First-principles data

Task: estimate the DFT (PBEsol) result for CdGeO3 [R-3c] (-1% biaxial strain in the (0001) plane).
Answer: lowest optical phonon at the zone centre (negative if imaginary) 51.05 cm⁻¹

Q: What does SevenNet-l3i5 (machine-learned potential) give for Zn$_{4}$GeSiO$_{8}$ [P3m1, No. 156]?
A: The lowest optical phonon at the zone centre (negative if imaginary) is -31.49 cm⁻¹.

Task: estimate the DFT (PBEsol) result for TlGaTe$_{2}$ [R$\bar{3}$m, No. 166].
Answer: lowest optical phonon at the zone centre (negative if imaginary) 54.38 cm⁻¹

Q: What does SevenNet-l3i5 (machine-learned potential) give for CdZnSn$_{2}$O$_{6}$ [R3, No. 146]?
A: The lowest optical phonon at the zone centre (negative if imaginary) is 97.19 cm⁻¹.

Task: estimate the optB88-vdW result for BaPCl [I4mm].
Answer: lowest optical phonon at the zone centre (negative if imaginary) -76.38 cm⁻¹

Q: What does SevenNet-0 (machine-learned potential) give for In$_{2}$NP [P3m1, No. 156]?
A: The lowest optical phonon at the zone centre (negative if imaginary) is 56.55 cm⁻¹.

Task: estimate the DFT (r2SCAN) result for BaCO$_{3}$ [R3m, No. 160].
Answer: lowest optical phonon at the zone centre (negative if imaginary) 154.4 cm⁻¹

Task: estimate the DFT (PBE) result for BaSrF4 [P4/mmm].
Answer: lowest optical phonon at the zone centre (negative if imaginary) 101.3 cm⁻¹, mean electronic relative permittivity 2.281, long-wavelength refractive index (mean over directions) 1.510 and birefringence (extraordinary less ordinary index) 0.003

Task: estimate the PET-OMat-S (machine-learned potential) result for NiZnSe2 [R-3m].
Answer: lowest optical phonon at the zone centre (negative if imaginary) 61.61 cm⁻¹

Task: estimate the vdW-DF-cx result for MgSnN$_{2}$ [I$\bar{4}$2d, No. 122].
Answer: lowest optical phonon at the zone centre (negative if imaginary) 164.3 cm⁻¹

Q: What does vdW-DF-cx give for CaZnSeTe [R3m, No. 160]?
A: The lowest optical phonon at the zone centre (negative if imaginary) is 34.94 cm⁻¹.

Q: What does DFT (PBE) give for LiPtCd$_{2}$ [Fm$\bar{3}$m, No. 225] (on the lattice of LiPtIn2)?
A: The lowest optical phonon at the zone centre (negative if imaginary) is 105.6 cm⁻¹.

Task: estimate the DFT (PBE) result for ordered Hf$_{0.5}$Zr$_{0.5}$ [R$\bar{3}$m, No. 166].
Answer: lowest optical phonon at the zone centre (negative if imaginary) 63.73 cm⁻¹

Q: What does MACE-MPA-0 (machine-learned potential) give for Sr$_{2}$PbNbO$_{6}$ [Fm$\bar{3}$m, No. 225]?
A: The lowest optical phonon at the zone centre (negative if imaginary) is -207.6 cm⁻¹.

Q: What does PET-OMat-S (machine-learned potential) give for HgB$_{2}$CGe [Pmn2$_{1}$, No. 31]?
A: The lowest optical phonon at the zone centre (negative if imaginary) is 45.81 cm⁻¹.

Q: What does PET-OMat-S (machine-learned potential) give for Nb2Ti3N5 [Immm]?
A: The lowest optical phonon at the zone centre (negative if imaginary) is 46.16 cm⁻¹.

Q: What does RPBE give for Zr4Co4Sb3As [P-43m]?
A: The lowest optical phonon at the zone centre (negative if imaginary) is 99.87 cm⁻¹.

Task: estimate the PBE+D3(BJ) result for CdHgSTe [P3m1] (+1% uniaxial strain along [0001], other dimensions held).
Answer: lowest optical phonon at the zone centre (negative if imaginary) 19.75 cm⁻¹

Q: What does Stillinger-Weber (force field) give for CdHgSSe [P3m1, No. 156]?
A: The lowest optical phonon at the zone centre (negative if imaginary) is 41.30 cm⁻¹.

Task: estimate the rigid-ion Morse (force field) result for cubic ZrO2 [Fm-3m] (at 6 GPa).
Answer: lowest optical phonon at the zone centre (negative if imaginary) 461.0 cm⁻¹

Q: What does PET-OMat-S (machine-learned potential) give for ordered Ga$_{0.2}$Al$_{0.8}$P [R3m, No. 160]?
A: The lowest optical phonon at the zone centre (negative if imaginary) is 65.26 cm⁻¹.

Task: estimate the MACE-MPA-0 (machine-learned potential) result for a 2D sheet of LaI$_{2}$.
Answer: lowest optical phonon at the zone centre (negative if imaginary) 65.17 cm⁻¹

Q: What does PET-MAD-S 1.6 (machine-learned potential) give for Ag$_{3}$Al$_{4}$ [Amm2, No. 38]?
A: The lowest optical phonon at the zone centre (negative if imaginary) is -53.55 cm⁻¹.

Q: What does r2SCAN+D3(BJ) give for ordered In$_{0.5}$Al$_{0.5}$Sb [P$\bar{4}$m2, No. 115] (at 8 GPa)?
A: The lowest optical phonon at the zone centre (negative if imaginary) is 30.96 cm⁻¹.